DFT results

Q: What does r2SCAN with semicore states give for an O atom (bonded to 1 In, 1 Ga and 2 Zn at 1.88 to 2.29 Å) in low-density amorphous structure of InGaZnO4 at 5.24 grams per cubic centimetre (non-defective cell, melt-quench realization 1) (remark: such values missed their lab check; a learned potential made the glass)?
A: The ¹⁷O C_Q is 1.87 MHz.

Q: What does rev-vdW-DF2//r2SCAN+rVV10 give for ReO3Me adsorbed on α-cristobalite SiO2(101) with 4.9 single silanols per nm² (undissociated, 0.61 molecules/nm²) (remark: the same calculation in r2SCAN+rVV10 missed its lab check)?
A: The ΔE_ads (negative means binding) is -0.56 eV.

Q: What does r²SCAN give for an In atom (bonded to 6 O; 3.99 Å from the defect) at an O vacancy holding one H (charge +1; as H on metal; the missing O was bonded to 3 In; nearest metals In at 2.0 Å, In at 2.3 Å, In at 2.4 Å, In at 3.1 Å and In at 3.6 Å) in amorphous In-Ga-Zn-O (In:Ga:Zn = 10:1:1) (remark: not checked against measurements; a learned potential made the glass; without the cell's charged background, about 0.2 eV higher per unit of positive charge; with the core hole its sign may differ)?
A: The initial-state In 1s binding energy relative to the average for indium in the defect-free film is -0.12 eV and the initial-state In 1s core-level shift (CLS) from the same atom's binding energy in the pristine structure is -0.10 eV.

Task: estimate the r2SCAN-D4/SMD//B3LYP-D4 result for the aqueous cleavage of the Si-N bond of Si(NH2)2-NH in the ring Si(NH2)2NH(SiH2NH)2 (a cluster model of silicon nitride) by OH⁻ (3 further explicit waters, etchant at 1 mol/L, associative path) (remark: this method missed its lab check).
Answer: free energy of the pre-reaction complex with respect to the isolated reactants at 25 °C 26.1 kJ/mol, free energy of the Si–O bond-forming transition state TS1 relative to the isolated reactants at 25 °C 57.7 kJ/mol, G_rel of the 1st intermediate (adduct, T = 25 °C, referenced to separated reactants) 33.1 kJ/mol, Gibbs free energy change from the isolated reactants to the second transition state (hydrogen transfer) at 25 °C 38.7 kJ/mol, ΔG of the second intermediate vs. separated reactants (adduct, 25 °C) 12.4 kJ/mol and ΔG(INT3, adduct) vs. separated reactants at 25 °C 54.4 kJ/mol

Task: estimate the harmonic transition-state theory on optB88-vdW//rev-vdW-DF2 result for the reaction SiH2SiH2* → 2 SiH2* on Si-terminated C49-TiSi2(021) (axes a < c < b) (remark: the same calculation in rev-vdW-DF2 missed its lab check on barriers; the saddle has no imaginary mode on a rigid slab; an earlier saddle may be higher).
Answer: log10(kf/s⁻¹) at 200 °C 4.8, log10(kf/s⁻¹) at 300 °C 6.2, log10(kf/s⁻¹) at 400 °C 7.3 and log10 of the reverse rate constant in s⁻¹ at 300 °C, per site at unit coverages 10.7

Task: estimate the DD-PBE0 on HSE06 geometries result for a nitrogen–silicon divacancy (Vac_{N}–Vac_{Si}) in β-Si3N4 [P63/m, hexagonal] (charge 0, spin 1/2, on the N site with 3 Si at a mean 1.73 Å, about Cs symmetry, nucleus: N with 2 Si at 1.71 Å, with the most spin).
Answer: ¹⁴N Fermi contact hyperfine constant 39.0 MHz, axial part b of the ¹⁴N hyperfine interaction (A∥ = a_iso + 2b) 36.0 MHz, ¹⁴N NQCC 4.44 MHz and spin density integrated over the atom's Voronoi cell 0.761 electrons

Task: estimate the RPBE//rev-vdW-DF2 result for the loss of one H atom from adsorbed CH3C(CH2)(CH3)NH2 to the Ru(0001) surface, leaving CH3C(CH)(CH3)NH2* and H*.
Answer: reaction barrier measured from the adsorbed reactant 0.39 eV

Q: What does HSE give for the C–H complex (C_{O}–H_{i}) in monoclinic HfO2 [P21/c, monoclinic] (charge 0, spin 1/2, on the O site with 3 Hf at a mean 2.08 Å, about C1 symmetry, nucleus: O with 4 Hf at 2.12 to 2.25 Å, 2.62 Å from the atom with the most spin) (remark: this charge is never the stable one)?
A: The p-orbital spin population in the atom's PAW sphere is 0.017 electrons.

Task: estimate the B2GP-PLYP-D3(BJ)//ωB97X-D3(BJ) result for gaseous SnF3I (name: trifluoroiodotin) (remark: not checked against measurements).
Answer: vertical IP 11.11 eV, adiabatic ionization potential 10.61 eV and adiabatic electron affinity (AEA) 2.65 eV

Q: What does CCSD(T) with measured sublimation enthalpies and rev-vdW-DF2's formation energy of the solid give for the reaction Ni(acac)2(g) + 2 SiH3N(CH3)2(g) → NiSi2(s) + 2 CH3NCH2(g) + 3 C2H2(g) + 4 CO(g) + 8 H2(g) (acac: acetylacetonate)?
A: The reaction enthalpy at 298 K is 11.35 eV.

Q: What does PBEsol on rescaled r2SCAN geometries give for O bound to the Ti vacancy in TiB2 [P6/mmm, hexagonal] (vacancy creation plus O insertion beside 2 B, H2O dissociating to supply O and give off H2, removed Ti at the pure element's chemical potential) (remark: not checked against measurements)?
A: The solution energy without ZPE correction is 8.50 eV and the dissolution energy with r2SCAN zero-point correction is 8.30 eV.

Task: estimate the r2SCAN with HSE06 band edges result for a W interstitial defect (W_{i}) in sinoite (Si2ON2) (remark: a lower state may be missing; spin-orbit coupling matters here, and is left out; less sure for a partly filled d or f shell; an unsure finite-size correction; a charge may not be stable; the host's gap may be too narrow).
Answer: charge-state transition level (2+/+) referenced to the VBM 3.06 eV and charge-state transition level (2+/+) under the CBM 3.56 eV

Task: estimate the HSE06 on r2SCAN geometries result for an In atom (bonded to 5 O; 3.49 Å from the defect) at an O vacancy holding one H (charge -1; as H on metal; the missing O was bonded to 1 In, 2 Ga and 1 Zn; nearest metals Zn at 1.8 Å, In at 2.2 Å, Ga at 2.4 Å, Ga at 3.1 Å and Zn at 3.4 Å) in amorphous In-Ga-Zn oxide (In:Ga:Zn = 1:2:1) (remark: such values missed their lab check, which had only other elements; a learned potential made the glass; it may ionize in a larger cell; metals trap two of the electrons, and in HSE06 such forms are almost never as stable as charge +1).
Answer: ¹¹⁵In C_Q -286 MHz

Q: What does HSE give for Al on the Ti site (Al_{Ti}) in tetragonal BaTiO3 [P4mm, tetragonal] (remark: the perfect host is probably unstable at 0 K; the host's gap is unsure; not checked against measurements)?
A: The charge-state transition level (+/-) referenced to the VBM is 0.69 eV and the charge-state transition level (+/-) under the CBM is 2.67 eV.

Task: estimate the r2SCAN on r2SCAN+rVV10 geometries result for an F atom (bonded to W; one of 3 alike) of intact adsorbed WF6 on adsorbate-free Rh (111) facet (coverage 1.01 × 10¹⁴ cm⁻²).
Answer: initial-state Bader charge of F (no core hole) -0.60 e, Bader charge of F with the core hole (hole charge included) 0.02 e, adsorbate's uptake of Bader electrons in response to core ionisation (overstates the charge transfer) 0.65 and CLS_max − CLS_min for F 1s over like atoms (initial state) 0.07 eV

Q: What does HSE give for W-for-Ga substitution with extra F near the interface of a-SiO2 capping a-InGaZnO4 (model 2) (depth in a-InGaZnO4 = 6.8 Å, relative to interface 1) (remark: one site in one model; includes a wider rearrangement of the stack; not checked against measurements)?
A: The energy of reaction for passivation, atoms referenced to F2 molecules, Fermi energy at midgap of a-InGaZnO4 (negative = exothermic) is -2.10 eV and the defect passivation energy using HF precursor, 1/2 H2 released, mid-gap Fermi level of amorphous InGaZnO4 (negative = energy released) is 0.80 eV.

Task: estimate the PBEsol + a wind-force scattering model result for the jump of one host Pt atom into a neighboring Pt vacancy in PtAl [P213] (3.02 Å jump with fractional vector 0.19, -0.31, 0.5) (remark: the same calculation in r2SCAN missed its lab check; its sign is often wrong in transition metals).
Answer: electron-wind parameter K = ρZ_wind for I ∥ jump vector, counted negative when the wind drives the atom along the electron flow -445 uOhm cm

Task: estimate the r2SCAN+rVV10 result for the etch step *Al + *OH + HF(g) → *Al-F + H2O(g) (HF turning OH into H2O; once the site has reacted with 1 HF) on clean (0001)-oriented α-Al2O3 slab (in-plane supercell area: 1.37 nm2) (remark: not checked against measurements).
Answer: initial-state adsorption energy E_ads (negative values indicate binding) -0.74 eV and energy of the separated products relative to the separated reactants, at the most favourable site found -0.18 eV

Q: What does HSE06 on r2SCAN geometries give for a Ga atom (bonded to 5 O; 3.66 Å from the defect) at an O vacancy (charge +2; the missing O was bonded to 2 In and 2 Ga; nearest metals In at 2.1 Å, Ga at 2.4 Å, Ga at 2.5 Å, In at 2.5 Å and Ga at 3.6 Å) in a-In-Ga-O (cation ratio In:Ga = 1:2) (remark: such values missed their lab check; a learned potential made the glass)?
A: The C_Q(⁷¹Ga) is 13.6 MHz.

Task: estimate the r2SCAN+rVV10 result for the reaction SiH3CH3(g) → SiH3* + CH3* (dissociative adsorption) at neighbouring atoms of two dimers in one row (bare Si and bare Si) on otherwise H-passivated Si(001)-2×1 surface (2.36 nm² simulation cell).
Answer: TS distance between the two Si atoms that become bonded 3.19 Å, transition-state interatomic distance of the C–Si bond made in the reaction 1.99 Å, R(Si-C) in the transition-state geometry, bond broken 2.21 Å and lower-bound estimate of the transition structure's imaginary frequency 332 1/cm

Task: estimate the harmonic transition-state theory on RPBE//rev-vdW-DF2 result for Ta(CH3CH(CH2)CH3)F4* + H* → TaF4* + CH3CH(CH3)CH3* on the Al-terminated Al3Ta(110) surface.
Answer: log10 of the reverse rate constant in s⁻¹ at 300 °C, per site at unit coverages 1.2

Task: estimate the r2SCAN+rVV10 result for a bilayer of α-In2Se3-type Ga2S3 (fourfold side up) on α-In2Se3-type Ga2S3 (fourfold side down) sliding from AbBcA BaCcB to AbBcA CbAaC stacking (stacking listed bottom to top, anions in uppercase) (remark: not checked against measurements).
Answer: lattice constant a (taken from the isolated layer and kept fixed) 3.593 Å, magnitude of the electrostatic potential step across a lone α-In2Se3-type Ga2S3 layer on this lattice 1.596 V, electrostatic potential step change (top − bottom, in vacuum) -43.8 mV, half the magnitude of the change in 2D out-of-plane polarization on switching 0.194 pC/m, interlayer BE 16.74 meV/Å² and single-layer 2D elastic constant C11 107.8 N/m

Task: estimate the RPBE on rescaled r2SCAN geometries result for a freestanding 4.03-nm-thick (111)-oriented thin film of Ag [Fm-3m, cubic] (17 ML thick) (remark: this method missed its lab check on elements' work functions).
Answer: work function 4.17 eV

Task: estimate the scalar-relativistic MP2 result for an isolated neutral Cl–V atom pair (lowest electronic state obtained, classical binary collision, repulsive part of the potential only, energy in the centre-of-mass frame) (remark: not checked against measurements; less sure, as one determinant describes the pair poorly).
Answer: transport cross-section σtr at E = 100 eV 3.16 Å², transport cross-section σtr at E = 300 eV 1.88 Å², transport cross-section σtr at E = 1000 eV 0.918 Å² and transport cross-section σtr at E = 3000 eV 0.414 Å²

Q: What does r2SCAN-D4//PBE0-D3(BJ) give for the gas-phase reaction WF6(NHMe2) → WF6 + HNMe2 (remark: this method missed its lab check)?
A: The bond-breaking enthalpy at 298 K is 66.5 kJ/mol.

Task: estimate the B3LYP-D4/C-PCM result for the first transition state in the aqueous cleavage of the Si-H bond of Si(SiH3)F2-H (a cluster model of silicon) by HF (3 further explicit waters, etchant at 1 mol/L, associative path; at this point: Si-F forms and H transfer).
Answer: r(Si–H_leaving) 1.470 Å, imaginary frequency magnitude 48 1/cm, silicon–fluorine separation along the forming bond 2.507 Å and angle of the bond being formed to the leaving-group bond 74 degrees

Task: estimate the transition-state theory on r2SCAN+rVV10 result for tetrakis(dimethylamido)hafnium adsorbed on a full inhibitor layer of butylamine (bound by BuNH2 → C4H10N* + ½ H2; 6.1 per nm²) on bare W(110) (1.48 nm² cell, gas at 10 Pa) (remark: not checked against measurements; with estimated vibrations).
Answer: common logarithm of the fraction of sites occupied by the intact molecule at equilibrium at 250 °C, disregarding reactions -10.3

Task: estimate the r²SCAN result for Na on the Zn site (Na_{Zn}) in wurtzite ZnO (lowest formation energy configuration for each q) (remark: not checked against measurements).
Answer: relaxation volume ΔV_rel of the -1 charge state, Fermi energy at the valence band edge 4.1 Å^3, relaxation volume in charge state -1 with the Fermi level at the conduction band minimum 2.4 Å^3, formation energy shift per percent of tensile biaxial (001) strain, q = -1, at EF = EV -40 meV/% and strain derivative of the defect formation energy under uniaxial tension along [100], charge state -1, Fermi level at the VBM -11 meV/%

Task: estimate the DD-r2SCAN result for interstitial Ti in 4H-SiC [P63mc] (net spin 2 μB at charge +2 and 3 μB at charge +1) (remark: from an extrapolated curve; such barriers missed their lab check, and real ones can be far lower).
Answer: classical electron-capture energy barrier from the crossing of the configuration-coordinate curves, initial charge +2 1.28 eV

Q: What does harmonic transition-state theory on RPBE//rev-vdW-DF2 give for Ta(CH3O)* dissociation to Ta* + CH3O* over Si-terminated TaSi2(10-12) (remark: the saddle has no imaginary mode on a rigid slab; the barrier may be too low, as DFT didn't follow the whole path)?
A: The log10(kf/s⁻¹) at 200 °C is -10.8, the log10(kf/s⁻¹) at 300 °C is -6.9, the log10(kf/s⁻¹) at 400 °C is -4.1 and the log10 of the reverse rate constant in s⁻¹ at 300 °C, per site at unit coverages is 6.7.

Task: estimate the scalar-relativistic r2SCAN result for an isolated pair of neutral Rb and Bi atoms (lowest electronic state found, the interaction energy over the bare nuclei's repulsion) (remark: not checked against measurements; lacks spin-orbit coupling, which matters here).
Answer: screening function at an interatomic distance of 1.1 Å 0.00477, screening function at an interatomic distance of 1.2 Å 0.00354, screening function at an interatomic distance of 1.3 Å 0.00265, screening function at an interatomic distance of 1.4 Å 0.00199, screening function at an interatomic distance of 1.5 Å 0.00149 and screening function at an interatomic distance of 1.6 Å 0.00112

Q: What does LAK on r2SCAN geometries give for an O atom (bonded to 1 In and 2 Ga at 1.89 to 2.17 Å) in amorphous In-Ga-Zn-O (In:Ga:Zn = 2:1:1) (non-defective cell, melt-quench realization 5) (remark: such values missed their lab check; a learned potential made the glass)?
A: The ¹⁷O C_Q is 5.38 MHz.